Calculated properties

When As on Zn's site in wurtzite ZnO (P63mc) (charge +2, spin 1/2, about C3v symmetry, nucleus: Zn with 4 O at 1.94 to 2.16 Å, 3.35 Å from the atom with the most spin, mean of 3 alike) is calculated with DD-PBE0 on HSE06 geometries (remark: this charge is never the stable one; the isotropic part lacks core polarization), the a_iso(⁶⁷Zn) is 2.19 MHz and the ⁶⁷Zn anisotropic hyperfine constant b (A∥ = a + 2b) is 0.25 MHz.